Computed values

Task: estimate the DFT-r2SCAN result for the lead titanium zirconium oxide Pb3TiZr2O9 (Cmmm).
Answer: formation energy per atom -2.67 eV atom⁻¹